Computed values

Hf(NEtMe)4 adsorbed on bare MgO(100), coverage 0.71 per nm², intact by r²SCAN+rVV10 => shortest bond from adsorbate N to surface Mg 2.36 Å, shortest bond from adsorbate Hf to surface O 2.24 Å, largest change in Hf-N bond length on adsorption 0.118 Å, largest change in C-N bond length on adsorption 0.021 Å, largest change in C-H bond length on adsorption 0.014 Å